{"compound": "CaCu5-type lanthanum pentanickel", "method": "rVV10", "E_form [eV/atom]": -0.29, "expt.": "formation enthalpy -157.8 kJ/mol (298 K, direct reaction calorimetry)"}